DFT results

Compound & System & Functional & Remark & Energy above the average of the two neighbouring charge states (positive values indicate a form that is never stable) [eV] \\
\hline
amorphous InGaZnO4 of low density (5.24 g/cm³) & O vacancy (charge +1; the missing O was bonded to 1 In, 1 Ga and 1 Zn; nearest metals In at 1.8 Å, Zn at 2.1 Å, Ga at 2.8 Å, In at 3.0 Å and Ga at 3.3 Å) & HSE & not checked against measurements; a learned potential made the glass & 0.21 \\